Computed values

InGa₂PAs₂ in P3m1, No. 156 (under uniaxial strain of -2.4% in the [11̄00] direction) was studied in GFN1-xTB (tight binding), where its energy relative to the unstrained cell equals 3.239 meV/atom and its uniaxial stress, positive in tension equals -1.804 GPa.
SnCO₄ in I4̄, No. 82 (biaxially strained by +1.2% in the (001) plane) was studied in PET-OMAD-S (machine-learned potential), where its energy relative to the unstrained cell equals 0.472 meV/atom and its mean in-plane stress, positive in tension equals 0.548 GPa.
Within MACE-MPA-0 (machine-learned potential), Sr₂WO₅ in Pnma, No. 62 (biaxially strained by +1% in the (001) plane) is found to have an energy relative to the unstrained cell of 1.434 meV/atom and a mean in-plane stress, positive in tension of 1.564 GPa.
MgZnO2 in P3m1 (-1.5% uniaxial strain along [11-20]) was studied in PET-OMAD-S (machine-learned potential), where its energy relative to the unstrained cell equals 0.994 meV/atom and its uniaxial stress, positive in tension equals -1.826 GPa.
Within r²SCAN, SnSi₂CGe₂ in P3m1, No. 156 (under uniaxial strain of -3% in the [0001] direction) is found to have an energy relative to the unstrained cell of 11.73 meV/atom and a uniaxial stress, positive in tension of -6.378 GPa.
Hf₃Nb₂Mo₃N₈ in Pm, No. 6 (under uniaxial strain of +3% in the [100] direction) was studied in PET-OMat-S (machine-learned potential), where its energy relative to the unstrained cell equals 8.954 meV/atom and its uniaxial stress, positive in tension equals 8.439 GPa.
K2TaNbO6 in P4mm (+0.8% biaxial strain in the (001) plane) was studied in PBE, where its energy relative to the unstrained cell equals 1.765 meV/atom and its mean in-plane stress, positive in tension equals 2.841 GPa.
HfTi₃O₈ in Cm, No. 8 (+4.5% [100]/[010] shear strain) was studied in GFN1-xTB (tight binding), where its energy relative to the unstrained cell equals 2.441 meV/atom and its shear stress equals 1.600 GPa.
KRbAu₂ in Fm3̄m, No. 225 ((001) biaxial strain, ε_∥ = -2.4%, ε_⊥ = 0) was studied in MACE-MPA-0 (machine-learned potential), where its energy relative to the unstrained cell equals 3.701 meV/atom and its mean in-plane stress, positive in tension equals -0.765 GPa.
Within PBE, Ti2TaNbRu4 in P4/mmm (+2.4% biaxial strain in the (001) plane, other dimensions held) (remark: doubtful) is found to have an energy relative to the unstrained cell of 26.29 meV/atom.
Within GFN1-xTB (tight binding), InGaN₂ in Pmn2₁, No. 31 (biaxially strained by +2% in the (001) plane) is found to have an energy relative to the unstrained cell of 6.286 meV/atom and a mean in-plane stress, positive in tension of 3.272 GPa.
Within MACE-MPA-0 (machine-learned potential), NiO₂ in Fd3̄m, No. 227 (biaxially strained by -2% in the (001) plane) is found to have an energy relative to the unstrained cell of 5.544 meV/atom and a mean in-plane stress, positive in tension of -4.083 GPa.
Within PBE, Ti₂HfO₅ in Cm, No. 8 ((001) biaxial strain, ε_∥ = +2.4%, ε_⊥ = 0) (remark: doubtful: it includes the strain energy of another functional's geometry) is found to have an energy relative to the unstrained cell of -4.572 meV/atom.
ScInN₂ in P4/mmm, No. 123 (under uniaxial strain of +2% in the [001] direction) was studied in r²SCAN, where its energy relative to the unstrained cell equals 3.380 meV/atom and its uniaxial stress, positive in tension equals 4.368 GPa.
Cu₃Sn in Pmmn, No. 59 (biaxially strained by +0.8% in the (001) plane) was studied in MACE-MPA-0 (machine-learned potential), where its energy relative to the unstrained cell equals 0.762 meV/atom and its mean in-plane stress, positive in tension equals 1.050 GPa.
Within PET-OMat-S+D3(BJ) (machine-learned potential), Al₂NP in R3m, No. 160 ((0001) biaxial strain, ε_∥ = +2.4%, ε_⊥ = 0) is found to have an energy relative to the unstrained cell of 12.54 meV/atom and a mean in-plane stress, positive in tension of 5.389 GPa.
CuZn₅O₆ in P3m1, No. 156 (+1.5% [112̄0]/[0001] shear strain) was studied in SevenNet-0 (machine-learned potential), where its energy relative to the unstrained cell equals 0.256 meV/atom and its shear stress equals 0.446 GPa.
Within CHGNet 0.3.0 (machine-learned potential), SrRuO₃ in Imma, No. 74 (biaxially strained by +3% in the (001) plane) is found to have an energy relative to the unstrained cell of 11.86 meV/atom and a mean in-plane stress, positive in tension of 5.044 GPa.
Within r²SCAN, GeSiO₄ in Cmmm, No. 65 (biaxially strained by -0.8% in the (001) plane) is found to have an energy relative to the unstrained cell of 2.168 meV/atom and a mean in-plane stress, positive in tension of -4.278 GPa.
Within SevenNet-l3i5 (machine-learned potential), Fe₅Co₂Pt₂Ni in P4/mmm, No. 123 (under uniaxial strain of -2% in the [110] direction) (remark: doubtful: it relaxed to a cell whose proportions differ from the given one's by over 8%) is found to have an energy relative to the unstrained cell of 0.921 meV/atom and a uniaxial stress, positive in tension of -1.226 GPa.
GaAlO₃ in P2₁, No. 4 (under uniaxial strain of -0.75% in the [100] direction) was studied in PBE, where its energy relative to the unstrained cell equals 0.190 meV/atom and its uniaxial stress, positive in tension equals -0.599 GPa.
K₂SnCl₆ in Fm3̄m, No. 225 (under uniaxial strain of +1.2% in the [110] direction) was studied in LDA, where its energy relative to the unstrained cell equals 0.144 meV/atom and its uniaxial stress, positive in tension equals 0.323 GPa.
Within MACE-MPA-0 (machine-learned potential), HgZn₄S₅ in R3m, No. 160 (under uniaxial strain of -0.5% in the [11̄00] direction) is found to have an energy relative to the unstrained cell of 0.119 meV/atom and a uniaxial stress, positive in tension of -0.356 GPa.
Within PBEsol, InGaAl₂AsSb₃ in Pm, No. 6 (under uniaxial strain of -1% in the [010] direction) is found to have an energy relative to the unstrained cell of 0.705 meV/atom and a uniaxial stress, positive in tension of -0.757 GPa.